Computed values

crystal, symmetry, case, method, median free path of the heat carriers [nm], median group velocity of heat-carrying phonons [km/s], median lifetime of heat-carrying phonons [ps]
SrGeV₂O₈, "C2/c, monoclinic", at a temperature of 300 K, r2SCAN, 26, 2.8, 7.7
Hf₂Ge, "I4/mcm, tetragonal", at a temperature of 300 K, r2SCAN, 95, 2.4, 37
SnSeS, "P6₃mc, hexagonal", at a temperature of 300 K, r2SCAN+rVV10, 46, 2.6, 14
α-SrSiO₃, "C2/c, monoclinic", at a temperature of 300 K, r2SCAN, 29, 3.1, 7.2